Calculated properties

Formula, Symmetry, Case, Functional, Result
tetragonal ordered W₀.₂₅Mo₀.₇₅, P4/mmm, "neutral molybdenum on the tungsten site, 32-atom cell", PBEsol, mean outward shift of the defect site's first shell of neighbours -0.003 Å; largest shift of a host atom 0.003 Å
monoclinic Al₄GeO₈, C2/m, "neutral oxygen vacancy defect (next to 2 Al and 1 Ge), 26-atom cell", r2SCAN, mean outward shift of the defect site's first shell of neighbours -0.036 Å; largest shift of a host atom 0.266 Å
trigonal In₂GaP₃, P3m1, "neutral phosphorus vacancy defect (next to 1 Ga and 3 In), 24-atom cell", r2SCAN, mean outward shift of the defect site's first shell of neighbours -0.159 Å; largest shift of a host atom 0.308 Å
Ni3Zn2Al, P4/mmm, "neutral Ni vacancy (14-fold site), 24-atom cell", PBE, mean outward shift of the defect site's first shell of neighbours -0.028 Å; largest shift of a host atom 0.061 Å
monoclinic CoFe, C2/m, "neutral iron vacancy defect (next to 4 Co and 4 Fe), 24-atom cell", PBE, mean outward shift of the defect site's first shell of neighbours -0.043 Å; largest shift of a host atom 0.066 Å
LiNbO3-type magnesium metasilicate, -, "neutral silicon vacancy defect, 40-atom cell", r2SCAN, mean outward shift of the defect site's first shell of neighbours 0.218 Å; largest shift of a host atom 0.337 Å
MgGe2Br6, P-3m1, "neutral Br vacancy (site 2 of 3), 36-atom cell", rVV10, mean outward shift of the defect site's first shell of neighbours -0.178 Å; largest shift of a host atom 0.260 Å
hexagonal molybdenum mononitride, P6₃/mmc, "neutral molybdenum vacancy defect (site 2 of 2), under -1% of biaxial strain in the (0001) plane, 32-atom cell", PBE, mean outward shift of the defect site's first shell of neighbours 0.000 Å; largest shift of a host atom 0.092 Å
rhombohedral MgZnSn₂O₆, R3, "neutral tin vacancy defect (site 2 of 2), 40-atom cell", PBE, mean outward shift of the defect site's first shell of neighbours 0.237 Å; largest shift of a host atom 0.327 Å
AgAl, Pmmn, "neutral Al vacancy, under -1.2% of biaxial strain in the (010) plane, 32-atom cell", PBE, mean outward shift of the defect site's first shell of neighbours -0.042 Å; largest shift of a host atom 0.079 Å
rhombohedral MoRe, R-3m, "neutral molybdenum vacancy defect, 32-atom cell", PBE, mean outward shift of the defect site's first shell of neighbours -0.032 Å; largest shift of a host atom 0.058 Å
trigonal WMoSSe₃, P3m1, "neutral molybdenum vacancy defect, 24-atom cell", PBE+D3(BJ), mean outward shift of the defect site's first shell of neighbours -0.030 Å; largest shift of a host atom 0.114 Å
cubic YTh₃, Pm-3m, "neutral yttrium vacancy defect, 32-atom cell", r2SCAN, mean outward shift of the defect site's first shell of neighbours -0.075 Å; largest shift of a host atom 0.075 Å
monoclinic In₂Ga₂Al₃Sb₇, Cm, "neutral gallium on the indium site (site 1 of 2), 42-atom cell", r2SCAN, mean outward shift of the defect site's first shell of neighbours -0.132 Å; largest shift of a host atom 0.156 Å
TiHfCN, R3m, "neutral C vacancy, 64-atom cell", PBE, mean outward shift of the defect site's first shell of neighbours 0.120 Å; largest shift of a host atom 0.158 Å
monoclinic HfZr₂TiSi₄, Pm, "neutral zirconium vacancy defect (site 1 of 2), 32-atom cell", r2SCAN, mean outward shift of the defect site's first shell of neighbours -0.085 Å; largest shift of a host atom 0.129 Å
Ba2SrTi3O9, Pm, "neutral O vacancy (site 1 of 9), 30-atom cell", r2SCAN, mean outward shift of the defect site's first shell of neighbours 0.115 Å; largest shift of a host atom 0.228 Å
triclinic ordered Si₀.₅Ge₀.₅O₂, P1, "neutral oxygen vacancy defect (site 2 of 8), 24-atom cell", PBEsol, mean outward shift of the defect site's first shell of neighbours -0.164 Å
Al3PAs2, Imm2, "neutral Al-on-As antisite, 30-atom cell", PBE, mean outward shift of the defect site's first shell of neighbours 0.092 Å; largest shift of a host atom 0.119 Å
orthorhombic Ge₂ZrTiO₈, C222, "neutral oxygen vacancy defect (next to 2 Ge, 2 O and 1 Ti), 36-atom cell", PBEsol, mean outward shift of the defect site's first shell of neighbours 0.054 Å; largest shift of a host atom 0.479 Å
trigonal In₄TeSe₂S, P3m1, "neutral selenium vacancy defect (site 1 of 2), 32-atom cell", PBE+D3(BJ), mean outward shift of the defect site's first shell of neighbours -0.264 Å; largest shift of a host atom 0.267 Å
monoclinic Si₄N₄SeO, Cm, "neutral silicon vacancy defect (4-fold site), 30-atom cell", PBEsol, mean outward shift of the defect site's first shell of neighbours 0.138 Å; largest shift of a host atom 0.381 Å
Nb2WMoS8, Pmm2, "neutral Nb vacancy (site 2 of 2), 24-atom cell", r2SCAN+rVV10, mean outward shift of the defect site's first shell of neighbours 0.035 Å; largest shift of a host atom 0.076 Å
trigonal TiTaNbC₃, P3m1, "neutral tantalum vacancy defect, 24-atom cell", PBEsol, mean outward shift of the defect site's first shell of neighbours 0.042 Å; largest shift of a host atom 0.072 Å
rock-salt yttrium antimonide, -, "neutral yttrium vacancy defect, 32-atom cell", PBEsol, mean outward shift of the defect site's first shell of neighbours -0.045 Å; largest shift of a host atom 0.045 Å
tetragonal SnSi₂Ge₃, I-4m2, "neutral tin on the germanium site (next to 2 Si and 2 Sn), under +1% of biaxial strain in the (001) plane, 54-atom cell", PBEsol, mean outward shift of the defect site's first shell of neighbours 0.120 Å; largest shift of a host atom 0.121 Å
hexagonal WMoS₂Se₂, P-6m2, "neutral molybdenum on the selenium site, 24-atom cell", rev-vdW-DF2, mean outward shift of the defect site's first shell of neighbours -0.052 Å; largest shift of a host atom 0.061 Å
cubic cesium hexabromostannate, -, "neutral cesium vacancy defect, 36-atom cell", PBEsol, mean outward shift of the defect site's first shell of neighbours 0.040 Å; largest shift of a host atom 0.041 Å
hexagonal ordered Ta₀.₄Nb₀.₆N, P-6m2, "neutral tantalum vacancy defect, 40-atom cell", PBEsol, mean outward shift of the defect site's first shell of neighbours 0.076 Å; largest shift of a host atom 0.152 Å
trigonal SnSSe, P3m1, "neutral sulfur vacancy defect (site 2 of 2), 24-atom cell", PBE+D3(BJ), mean outward shift of the defect site's first shell of neighbours 0.025 Å; largest shift of a host atom 0.693 Å
rhombohedral GeSb₂S₄, R3m, "neutral sulfur vacancy defect (site 3 of 4), 28-atom cell", rev-vdW-DF2, mean outward shift of the defect site's first shell of neighbours -0.115 Å; largest shift of a host atom 0.349 Å
rock-salt tin telluride, -, "neutral tellurium on the tin site, 32-atom cell", r2SCAN, mean outward shift of the defect site's first shell of neighbours 0.080 Å; largest shift of a host atom 0.080 Å